Crystal	Symmetry	Case	observed	Functional	Remark	Result
AgGaTe<sub>2</sub> (silver gallium telluride)	No. 33	temperature: 300	AgGaTe2 (chalcopyrite, I-42d): thermal conductivity = 1 W/(m K) (300 K)	Boltzmann equation in r2SCAN	-	mean lattice thermal conductivity at 300 K by the Boltzmann equation in r2SCAN 1.47 W/(m K); lattice thermal conductivity in its worst direction at 300 K by the Boltzmann equation in r2SCAN 1.31 W/(m K); ratio of the best direction's lattice thermal conductivity to the worst's at 300 K by the Boltzmann equation in r2SCAN 1.24; mean width of the phonons, as a share of their frequency, at 300 K by the Boltzmann equation in r2SCAN 2.97 %; share of the lattice thermal conductivity that is tunnelling between modes at 300 K by the Boltzmann equation in r2SCAN 6.03 %
Cu<sub>2</sub>LiMn<sub>6</sub>Te<sub>9</sub>	No. 59	-	-	r2SCAN	-	shear modulus 6 GPa; Young's modulus 17 GPa
O<sub>4</sub>SiTlY	No. 62	-	-	HSE06	-	calculated least direct gap 3.97 eV; calculated band gap with spin-orbit coupling 3.68 eV
B6N	R-3m	-	-	r2SCAN	-	net magnetic moment 0.00 μB per atom
CdHfS<sub>3</sub>	No. 148	-	-	r2SCAN	-	volume 22.0 Å³ per atom
Ge<sub>3</sub>Li<sub>2</sub>P<sub>4</sub>S<sub>4</sub>Zn<sub>3</sub>	No. 81	-	-	HSE06	-	formation energy -0.63 eV per atom
TlBiTe<sub>2</sub> (thallium bismuth telluride)	No. 194	(10-10) facet	-	r2SCAN+rVV10	-	surface energy 0.39 J/m²
Ir2B	P63/mmc	-	-	r2SCAN, intrinsic part, bands filled at 300 K	-	spin Hall conductivity in r2SCAN 64 ħ/e S/cm; spin Hall conductivity in r2SCAN with the spin along its own flow 423 ħ/e S/cm
CdSn2O5	C2/c	-	-	r2SCAN+rVV10	-	density 6.87 g/cm³; energy above competing phases 90 meV/atom; cohesive energy 4.53 eV/atom
chalcopyrite cadmium tin phosphide	-	-	-	an optimally tuned hybrid (PBE-based)	-	tuned share of exact exchange at short range 20.1 %; spread of the Wannier function that it's tuned on 3.82 Å²
LiZnTiVN4	Pc	(10-1) surface	-	r2SCAN	may be polar	surface energy 1.71 J/m²
La<sub>4</sub>O	No. 221	-	-	r2SCAN+rVV10	-	shear modulus 25 GPa; Young's modulus 64 GPa
AsGeSi<sub>2</sub>	No. 164	-	-	r2SCAN+D4	-	density 3.83 g/cm³; energy above competing phases 41 meV/atom
Sn5Sb6	Cmmm	-	-	r2SCAN	-	spin polarisation of the current, negative for the minority spin 0.00 %; lowest plasma frequency of any direction 6.86 eV; highest plasma frequency of any direction 9.17 eV; resistivity times mean free path 10.0 10⁻¹⁶ Ω m²; resistivity times mean free path, along the best axis 7.8 10⁻¹⁶ Ω m²; resistivity times mean free path, along the worst axis 12.3 10⁻¹⁶ Ω m²
ordered Sn<sub>0.5</sub>Ge<sub>0.5</sub>Te<sub>0.5</sub>Se<sub>0.5</sub>	No. 160	-	-	r2SCAN+rVV10	-	density 5.99 g/cm³; energy above competing phases 46 meV/atom; cohesive energy 3.39 eV/atom
AlN	Pbam	-	-	r2SCAN	-	net magnetic moment 0.00 μB per atom